Simulation summary

TlSbO3(0001) slab in R-3, #148 by band alignment in G0W0 (on r2SCAN's bands) → E_vac − E_VBM (G0W0, lowest-energy surface) 6.50 eV, G0W0 electron affinity 2.44 eV
TaMo2Te5I in Pmmn, #59 by r2SCAN → B0 27 GPa
ReIrGa5Si(201) slab in C2/m, #12 by r2SCAN → surface energy σ 0.99 J/m²
LaCo2B2 in I4/mmm by r2SCAN+rVV10 → E_form -0.44 eV per atom
AcSn3 in R-3m, #166 by r2SCAN → volume per atom 29.9 A^3/atom
TbNi2P in Pnma by r2SCAN → volume per atom 14.5 A^3/atom
Mg5Bi2Te2 in I-42d, #122 by r2SCAN+rVV10 → E_form -0.62 eV per atom
KSrPtRuO6 in P21/m, #11 by r2SCAN → B0 50 GPa